First-principles data

| Compound | Symmetry | System | Method | Work function [eV] |
|---|---|---|---|---|
| Pt2Cu | Cmcm | (001) surface, 9.7 Å film | WC | 5.50 |
| manganese zinc oxide Mn2ZnO6 | P-31m, #162 | (10-10) slab, film 12.4 angstroms in thickness | PBEsol | 6.99 |